Formula & Space group & Case & Functional & Remark & Result \\
\hline
MgO & Fm$\bar{3}$m & Sc-on-Mg substitution adjacent to a Sc-on-Mg substitution, charge +1, spin 1/2, about D2h symmetry, nucleus: Sc with 6 O at 2.11 to 2.17 Å, part of the defect and with the most spin, mean of 2 alike & HSE & transition-metal guests' couplings missed their lab check; the orbital term is left out, and may be large & Fermi contact hyperfine coupling of ⁴⁵Sc -51.5 MHz; anisotropic hyperfine constant b of ⁴⁵Sc (A∥ = a + 2b) -20.9 MHz \\
bond scission in CH$_{3}$C(CH)N* to give CH$_{3}$CN* and CH* on NiSi(010) with a mixed Ni–Si termination (axis convention b < a < c) & - & - & RPBE//rev-vdW-DF2 & the barrier may be too low, as DFT didn't follow the whole path & barrier height from the adsorbed reactant to the transition state 1.28 eV \\
CoSi$_{2}$(111) with Si–Co–Si trilayer termination and 3.6 Cl atoms nm⁻² adsorbed on the initially clean surface & - & removal of one surface atom as SiCl4(g), lateral cell area of 1.10 nm² & r2SCAN+rVV10 & not checked against measurements; an upper bound & minimum removal energy over the sites sampled, any ligands coming from the surface 3.44 eV \\
zinc-blende InP & F$\bar{4}$3m & P self-interstitial, charge -1, C2 symmetry, local vibrational mode: the 2nd highest of 4 found about its light atoms & r²SCAN & may depend on the cell's size and k-points & harmonic vibrational frequency 385 cm⁻¹ \\
NbC & Fm-3m & Mn migration by the vacancy mechanism, on Nb's site, paired with a vacancy of Nb, rich limits set by the pure elements or spontaneous vacancies, ignoring other compounds & r²SCAN & this method missed its lab check; diffusion in real samples may be far faster & diffusion activation energy at the equilibrium vacancy concentration under Nb-rich conditions 7.47 eV; diffusion activation energy at the equilibrium vacancy concentration under C-rich conditions 7.41 eV \\
aqueous Zr-O scission with the HF/H$_{3}$O⁺ pair as the etchant (Zr(OH)$_{3}$-OZr(OH)$_{3}$ cluster for ZrO$_{2}$) & - & 3 additional explicit water molecules, 1 M preassociated etchant, incoming ligand binds to the metal first & r2SCAN-D4/SMD//B3LYP-D4 & this method missed its lab check; includes the metal's uptake of water; the metal may hold too few waters; forms with a further bridge, which can be much lower, were left out & G(first intermediate) − G(separated reactants) at 25 °C (intermediate with the bond intact and a new non-water group on the metal) -161.1 kJ mol⁻¹; ΔG(separated reactants → TS2) at 25 °C with 2 H transfers in TS2 -128.1 kJ mol⁻¹; ΔG(separated reactants → Int2) at 25 °C, with the bond still intact and a new ligand other than water on the metal -162.3 kJ mol⁻¹; ΔG(separated reactants → Zr-O cleavage TS3) at 25 °C -117.6 kJ mol⁻¹ \\
perfect face-centred cubic Ag & - & uniaxial tensile strain perpendicular to (111) at 0 K, no Poisson contraction or shear, minimal cell precluding slip, positive in tension & r²SCAN & - & normal stress at 18% elongation 12.9 GPa; normal stress at 21% elongation 13.0 GPa; normal stress at 21.75% elongation 13.0 GPa; normal stress at 22.5% elongation 13.0 GPa; normal stress at 24% elongation 12.8 GPa; normal stress at 27% elongation 12.1 GPa \\
O(2×2)/Ru(0001) surface with hcp-site O at 1/4 ML coverage & - & Mo atom (bonded to 4 N, and to O and Ru of the surface) of intact adsorbed Mo(NtBu)2(NMe2)2, surface coverage 0.57 nm⁻² & r2SCAN ΔSCF on r2SCAN+rVV10 geometries & its lab check passed, but had no case like this; its calibration, in a metal, may not carry over; less sure for a transition metal in a compound & Mo 3d5/2 core-level binding energy relative to E$_{F}$ (calibrated against one experimental peak) 229.37 eV \\